First-principles data

When TbNiAl in P-62m is calculated with r2SCAN, the dip position in the reflection spectrum is 740 nm and the reflectance at the local minimum of the reflection spectrum is 51 %.
We ran r²SCAN+rVV10 on Ba5LaSe6 in C2/m and found that its Fermi-level DOS projected onto Ba 5d orbitals (per eV per Ba atom) is 0.40, its Fermi-level DOS projected onto La 5d orbitals (per eV per La atom) is 0.58, its Fermi-level DOS projected onto La 4f orbitals (per eV per La atom) is 0.091 and its Fermi-level DOS projected onto Se 4p orbitals (per eV per Se atom) is 0.024.
We ran r²SCAN+U on NiRhRuO$_{6}$ in P-31c, No. 163 and found that its separation of the two highest valence bands in the VBM spin channel is 0.01 eV.
When Y$_{2}$MgRu$_{3}$ in P6$_{3}$/mmc, No. 194 is calculated with r2SCAN, the Fermi-level DOS projected onto Y 4d orbitals (per eV per Y atom) is 0.81 and the Fermi-level DOS projected onto Ru 4d orbitals (per eV per Ru atom) is 0.75.
We ran r²SCAN+rVV10 on BaPtS$_{6}$ in P-1, No. 2 and found that its splitting of the top two valence bands is 0.06 eV.
We ran r²SCAN+rVV10 on AuGe$_{2}$Te$_{2}$ in C2/c, No. 15 and found that its shear modulus of elasticity is 19.2 GPa, its E-modulus is 51.1 GPa, its Poisson's ratio σ is 0.33, its theoretical density is 7.73 g/cc, its B is 48.1 GPa and its universal elastic anisotropy index is 0.58.
We ran r2SCAN on Y2Mg7 in Cmcm and found that its density of states at the Fermi level is 0.59 per eV per atom.
We ran r2SCAN on Sc$_{5}$ZrAl$_{2}$ in Pbam, No. 55 and found that its maximum integrated spin magnetization within an atomic sphere is 0.41 Bohr magnetons and its energy by which the best altermagnetic configuration is favored over the best non-altermagnetic one is -20 meV per magnetic atom.